Computed values

## bare monoclinic ZrO2(-111), ordered monolayer of the carboxylic acid C12H24O2 (R-COOH → RCOO* + H*, R = undecyl, H* on a surface anion)
optB88-vdW on rev-vdW-DF2 geometries results
remark: this kind of calculation missed its lab check
preferred areal density based on per-molecule energy (2.25 versus 4.51): 2.25 molecules/nm²